Calculated properties

Pt₂IrCo₃Ti₂ (C2/m) was studied in DFT (PBEsol), where its enthalpy of mixing ΔH_mix from the R3̄m end members Ti₂Co₃Ir₃ and Ti₂Co₃Pt₃ equals 1.738 meV atom⁻¹, its polycrystalline Poisson's ratio ν (Hill average) equals 0.203, its aggregate compressional wave velocity VP equals 5.171 km s⁻¹, its vt (polycrystal) equals 3.156 km s⁻¹ and its θD^el equals 441.0 K.